intermetallic Pd5Pt3 (space group I-4m2, no. 119) by r2SCAN → magnetization M 0.3 Bohr magnetons per atom
intermetallic ZrAg2 (space group I4/mmm, no. 139) by r2SCAN → magnetization M 0.0 Bohr magnetons per atom
scandium cobalt gallium silicide (Sc2Co5GaSi2) (space group P4/mbm, no. 127) by r2SCAN → magnetization M 0.0 Bohr magnetons per atom
CuPdP2O7 (space group C2/c, no. 15) by r2SCAN → magnetization M 0.1 Bohr magnetons per atom
sanguite (KCuCl3) (space group P21/c, no. 14) by r2SCAN+U+rVV10 → magnetization M 0.0 Bohr magnetons per atom
Pu3Sb (space group Pm-3m) by r2SCAN+rVV10 → magnetization M 4.6 Bohr magnetons per atom
cesium calcium plutonium bromide (CsCaPuBr6) (space group P-31c, no. 163) by r2SCAN+rVV10 → magnetization M 0.6 Bohr magnetons per atom
intermetallic VFeNi14 (space group P4/mmm, no. 123) by r2SCAN → magnetization M 0.7 Bohr magnetons per atom
Ni6RuGa (space group Fmmm) by r2SCAN → magnetization M 0.6 Bohr magnetons per atom
gadolinium bismuth vanadium oxide (GdBi3V4O16) (space group C222, no. 21) by r2SCAN → magnetization M 0.3 Bohr magnetons per atom
yttrium niobium platinum silicide (Y2NbPt3Si4) (space group P-4m2, no. 115) by r2SCAN → magnetization M 0.0 Bohr magnetons per atom
intermetallic Ce5Ga3 (space group I4/mcm, no. 140) by r2SCAN → magnetization M 0.8 Bohr magnetons per atom